Crystal; Space group; Method; Density of states within about 0.4 eV of the Fermi level [states/eV per atom]; Spin polarisation near the Fermi level [%]; Largest spin moment on one atom [μB]
Mn2AuS4; #227; optPBE-vdW; 0.543; -64.86; 2.365